PBEsol gives TiZr5N6 (space group P4/mmm) a basal-plane resistivity due to electron-phonon scattering at 300 K of 19.11 micro-ohm cm, a c-axis ρe-ph at 300 K of 19.33 micro-ohm cm, an electron-phonon interaction constant lambda of 0.935 and an electron mean free path at 300 K of 4.316 nm.